r2SCAN+rVV10 gives a shorted parallel-plate capacitor made of (0001)-oriented WZ Al0.86B0.14N and (111)-oriented, vanadium-terminated VN electrodes (8 cation planes thick, ordered alloy with zigzag chains of the rarer cation, rock-salt VN strained to fit the film, single domain, at the interface that the polarization points toward) (remark: not checked against measurements; an interface reacted; the film reconstructed here) an area-normalised count of contacts from film nitrogen to electrode vanadium of 5.4 per nm², a shortest distance from a film nitrogen atom to an electrode vanadium atom of 2.02 angstrom, a mean separation of film N and electrode V atoms in contact across the interface of 2.06 angstrom, an area-normalised count of contacts from film aluminum to electrode vanadium of 21.5 per nm², a shortest distance from a film aluminum atom to an electrode vanadium atom of 2.63 angstrom and a mean separation of film Al and electrode V atoms in contact across the interface of 2.86 angstrom.